Calculated properties

tetragonal W4MoCr (space group P4/mmm)
functional: r2SCAN meta-GGA
W-5d N(EF) per eV per W atom: 0.39
Mo-4d N(EF) per eV per Mo atom: 0.34
Cr-3d N(EF) per eV per Cr atom: 0.73

orthorhombic CsCaP3O9 (space group Pnma)
functional: r2SCAN with spin–orbit coupling
spin-orbit-induced spin splitting in the valence band: 0.00 meV
k-linear spin-splitting coefficient of the valence band: 0.00 eV Å
spin splitting of the conduction band: 0.00 meV
conduction band spin splitting parameter αc: 0.00 eV Å

tetragonal AgBiW2O8 (space group I-4)
functional: r2SCAN shifted to the HSE06 gap with spin–orbit coupling
refractive index in the long-wavelength limit: 2.24
optical dielectric constant: 5.02
n(589 nm): 2.32
Δn (long-wavelength limit): 0.075
Δn at 589 nm: 0.093
V-number: 20

tetragonal Cu4ScTe4 (space group I-42m)
functional: r2SCAN meta-GGA
mean atoms-in-molecules (AIM) charge on Cu: 0.15 e
mean atoms-in-molecules (AIM) charge on Sc: 1.58 e
mean atoms-in-molecules (AIM) charge on Te: -0.55 e